Q: What does a collision-limit estimate on ωB97M-V//PBE0-D3(BJ) give for the gas-phase reaction YMe3 → YMe2 + Me (remark: not checked against measurements)?
A: The log₁₀ of the upper-bound high-pressure-limit rate coefficient in s⁻¹ at 200 °C is -13.5, the log₁₀ of the upper-bound high-pressure-limit rate coefficient in s⁻¹ at 300 °C is -8.1 and the log₁₀ of the upper-bound high-pressure-limit rate coefficient in s⁻¹ at 400 °C is -4.3.

Task: estimate the r2SCAN+rVV10//rev-vdW-DF2 result for the H-transfer step from adsorbed SiH2N(CH3)2 to the W(110) surface, SiH2N(CH3)2* → SiHN(CH3)2* + H* (remark: the same calculation in rev-vdW-DF2 missed its lab check).
Answer: intrinsic activation energy of the surface step, from the adsorbed reactant 0.08 eV

Task: estimate the PBE0-D3(BJ)//ωB97X-D3(BJ) result for the pre-abstraction complex for MoOF4 + SiH3 → MoOF3 + SiH3F (gas phase) (in the doublet electronic state) (remark: not checked against measurements).
Answer: 298 K enthalpy referenced to the isolated reactants -18.6 kJ/mol

Q: What does scalar-relativistic LDA give for an isolated pair of neutral Mg and Br atoms (lowest electronic state found, classical scattering by the repulsive part of the potential, by centre-of-mass energy) (remark: not checked against measurements)?
A: The transport cross-section σtr at E = 100 eV is 3.30 Å².

Task: estimate the PBEsol ΔSCF on r2SCAN+rVV10 geometries result for an F atom (bonded to W; F-W 1.85 Å) of intact adsorbed WF6 on clean (110)-oriented NiAl surface (adsorption density 1.08 nm⁻²) (remark: its lab check passed, but had no case like this; partly dissociated, with a bond stretched by over 18%; may be in another magnetic state; at best metastable, as a reacted form is lower).
Answer: F 1s XPS peak position on a Fermi-referenced binding-energy scale calibrated with one measured line 684.58 eV

Task: estimate the rev-vdW-DF2//r2SCAN+rVV10 result for the reaction Si-H* + Ru(dmpd)2 → Si-Ru(dmpd)* + Hdmpd (with further changes of bonds; Ru(dmpd)2 = bis(2,4-dimethylpentadienyl)ruthenium) on Si(100)-(2×1):H with one H per dimer atom (supercell area of 1.18 nm²) (remark: r2SCAN+rVV10 missed its lab check on barriers; a lower path may exist; crowded by its periodic images; the saddle may be that of another motion).
Answer: activation energy from the adsorbed state 1.25 eV and energy of the transition state with respect to the separated reactants 0.67 eV

Task: estimate the r2SCAN+rVV10 result for monoclinic (P21/c) HfO2 with Y on 6.25% of the cation sites and compensating vacancies on 1.56% of the O sites, with the dopants filling adjacent cation planes in turn, normal to the polar phase's c axis (stress-free, Hf30Y2O63 cell).
Answer: angle between the a and c axes of the monoclinic cell (β) 99.5 deg and cell volume normalised by the number of cation sites 34.67 Å^3

Q: What does r2SCAN+rVV10 give for the reaction Cl* + H* → HCl(g) (recombinative desorption) at two bonded surface atoms (Ge-Cl and Ge-H) on otherwise hydrogen-covered silicon (110) surface (surface supercell of 1.25 nm²) (remark: this method missed its lab check on barriers)?
A: The activation energy is 2.04 eV, the reverse barrier from the adsorbed products is 0.12 eV and the overall energy barrier including desorption (largest rise from any state to a later one) is 2.20 eV.

Q: What does HSE06 on r2SCAN geometries give for an In atom (bonded to 5 O at 2.03 to 2.24 Å) in non-crystalline In2O3 (pristine, quenched model 2) (remark: such values missed their lab check, which had only other elements; a learned potential made the glass)?
A: The ¹¹⁵In NMR quadrupolar coupling parameter C_Q is -181 MHz.

Task: estimate the r2SCAN+rVV10//rev-vdW-DF2 result for the reaction Ru(cymene)(chd)(g) + 32 O3(g) → Ru(s) + 16 CO2(g) + 11 H2(g) + 32 O2(g) (chd: 1,3-cyclohexadiene, cymene: p-cymene) (remark: this method missed its lab check, putting depositions too far uphill).
Answer: reaction energy from total electronic energies -117.92 eV, Gibbs reaction energy at 200 °C, all gases at 1 bar each -136.31 eV, Gibbs reaction energy at 300 °C, all gases at 1 bar each -139.84 eV and Gibbs reaction energy at 400 °C, all gases at 1 bar each -143.34 eV

Q: What does harmonic transition-state theory on optB88-vdW//rev-vdW-DF2 give for the H-transfer step from adsorbed MoO(OH)Cl2 to the Mo(110) surface, MoO(OH)Cl2* → MoO2Cl2* + H* (remark: the same calculation in rev-vdW-DF2 missed its lab check on barriers)?
A: The 200 °C forward rate constant, log10(k/s⁻¹) is 8.6, the 300 °C forward rate constant, log10(k/s⁻¹) is 9.4, the 400 °C forward rate constant, log10(k/s⁻¹) is 10.0 and the log10 of the site-normalized backward rate constant in s⁻¹ at unit coverages, 300 °C is -0.3.

Q: What does transition-state theory on r2SCAN+rVV10 (no better than guessing on published processes) give for the initial uptake of bis(ethylcyclopentadienyl)ruthenium after the inhibitor (dimethylamino)trimethylsilane (100 Pa; a full layer wherever it stays) on bare ruthenium (0001) substrate compared with AlN(0001) whose uppermost Al sites are 75% NH2-capped and 25% NH3-capped (precursor gas at 10 Pa) (remark: this method missed its lab check on sticking probabilities; first steps on ideal surfaces, not a film's selectivity; this approach missed its lab check on selectivity; uptake on AlN may be too low; uptake on Ru(0001) is rough)?
A: The log10 uptake rate on Ru(0001) minus log10 uptake rate on AlN at 150 °C is 31.4, the log10 uptake rate on Ru(0001) minus log10 uptake rate on AlN at 250 °C is 25.1 and the log10 uptake rate on Ru(0001) minus log10 uptake rate on AlN at 350 °C is 20.8.

Task: estimate the r2SCAN result for an O atom (bonded to 1 Ga and 3 Zn at 1.84 to 2.11 Å) in amorphous mixed oxide of indium, gallium and zinc in the atomic proportions 1:3:6 (pristine, quenched model 4) (remark: such values missed their lab check; a learned potential made the glass).
Answer: ¹⁷O quadrupole coupling constant (C_Q) -3.45 MHz and asymmetry parameter of the nuclear quadrupole interaction 0.36

Q: What does rev-vdW-DF2//r2SCAN+rVV10 give for the reaction Y* + F* + Ga(NMe2)3(g) → Y(NMe2)* + GaF(NMe2)2(g) at a top Y atom (originally bonded to 8 F) on YF3(010) (1.66 nm² cell) (remark: not checked against measurements)?
A: The reaction energy of ligand uptake is 0.73 eV.

Q: What does r2SCAN ΔSCF on r2SCAN+rVV10 geometries give for a C atom (in C5MoO5; bonded to O and Mo; one of 5 alike) of reacted Mo(CO)6 (split into C5MoO5 (on Ni and Si) and CO (on Ni)) on clean (010)-oriented NiSi surface (Pnma convention, b shorter than a and c) (adsorption density 0.89 nm⁻²) (remark: its lab check passed, but had no case like this; the thin slab distorts; the surface is metastable, as it has a lower form; other products may be lower)?
A: The C 1s XPS peak position on a Fermi-referenced binding-energy scale calibrated with one measured line is 286.17 eV.

Task: estimate the transition-state theory on rev-vdW-DF2//r2SCAN+rVV10 result for the reaction O-H* + Ti(NMe2)4 → O-Ti(NMe2)3* + HNMe2 (first ligand exchange) on hydroxylated monoclinic ZrO2(-111), with 4.5 bridging OH per nm² (1.33 nm² cell) (remark: r2SCAN+rVV10 missed its lab check on barriers).
Answer: log₁₀ of the first-order rate constant for reaction from the adsorbed state, in s⁻¹, at 100 °C 11.7, log₁₀ of the first-order rate constant for reaction from the adsorbed state, in s⁻¹, at 200 °C 11.9, log₁₀ of the first-order rate constant for reaction from the adsorbed state, in s⁻¹, at 300 °C 12.1 and log₁₀ of the first-order rate constant for reaction from the adsorbed state, in s⁻¹, at 400 °C 12.2

Task: estimate the LAK on r2SCAN geometries result for an O atom (bonded to 2 In and 2 Ga; 3.99 Å from the defect) at interstitial H (charge -1; as H on metal; nearest metals In at 2.0 Å, In at 2.0 Å, In at 2.8 Å, In at 2.9 Å and In at 3.0 Å) in amorphous In-Ga-Zn oxide (In:Ga:Zn = 3:1:1) (remark: such values missed their lab check; a learned potential made the glass; usually not the lowest form at this charge; includes a lasting rearrangement of the glass).
Answer: ¹⁷O quadrupole coupling constant (C_Q) 2.35 MHz

Task: estimate the r2SCAN+rVV10 result for a short-circuited Cu(111)/wurtzite AlN(0001)/Cu(111) capacitor (film: 8 cation layers, single domain, electrodes: FCC Cu strained to film, interfaces: abrupt, layer numbering: ascending in the direction of P) (remark: not checked against measurements).
Answer: layer-projected DOS at the Fermi energy, cation layer 7 0.0050 per eV per cation and layer-projected DOS at the Fermi energy, cation layer 8 0.018 per eV per cation

Task: estimate the B2GP-PLYP-D3(BJ)//ωB97X-D3(BJ) result for the gas-phase DI process e⁻ + SnCl3(NC4H8) → 2e⁻ + SnCl3⁺ + NC4H8 (ligand: pyrrolidino) (remark: not checked against measurements).
Answer: 0 K thermochemical limit for the reaction 11.23 eV

Q: What does ωB97M-V/SMD//B3LYP-D4 with no outer waters give for the neutral complex [Mn(HO2)2(H2O2)(OH)(H2O)2] in water (octahedral, quintet, ligand bound by 2 O and 1 OH, protonated at O ×3 and coordinated O; ligand, in any protonation state: peroxide)?
A: The Mn atomic spin density is 3.90.

Task: estimate the r2SCAN result for a Zn atom (bonded to 4 O; 3.99 Å from the defect) at an O vacancy (charge +2; the missing O was bonded to 2 In and 2 Ga; nearest metals Ga at 2.0 Å, Ga at 2.3 Å, In at 2.5 Å, In at 2.5 Å and Ga at 3.0 Å) in amorphous InGaZnO4 (cooled at 3 K/ps) (remark: not checked against measurements; a learned potential made the glass; without the cell's charged background, about 0.2 eV higher per unit of positive charge; with the core hole its sign may differ).
Answer: Zn 1s binding energy shift without final-state effects, relative to the Zn average in the defect-free film 0.15 eV and Zn 1s binding energy shift in the initial-state approximation, relative to the same atom without the defect 0.27 eV

Task: estimate the RPBE-D3//r2SCAN+rVV10 result for hydroxylated anatase TiO2(001) (4.7 terminal OH per nm²) with adsorbed NbCl5 (intact molecule, surface coverage 0.78 nm^-2) (remark: not checked against measurements; the real surface's reconstruction is left out).
Answer: adsorption energy, defined as E(adsorbate/surface) − E(surface) − E(free adsorbate) -1.24 eV

Q: What does PBE0-D3(BJ)/SMD//B3LYP-D4 give for the aqueous cleavage of the Si-F bond of SiH3-F by water (3 further explicit waters, in pure water, associative path) (remark: this method missed its lab check)?
A: The maximum Gibbs energy rise from the reactants or any minimum to a later transition state at 25 °C is 56.4 kJ/mol and the log10(k_Eyring/s⁻¹) per bond at 25 °C in pure water is 2.9.

Task: estimate the ωB97M-V with measured sublimation enthalpies and rev-vdW-DF2's formation energy of the solid result for the reaction 2 Ru(dmbd)(CO)3(g) + 6 SiH3Cl(g) → Ru2Si3(s) + 3 SiCl2(g) + 6 C2H2(g) + 6 CO(g) + 13 H2(g) (dmbd: 2,3-dimethylbutadiene) (remark: this method missed its lab check).
Answer: ΔrH(298 K) 17.27 eV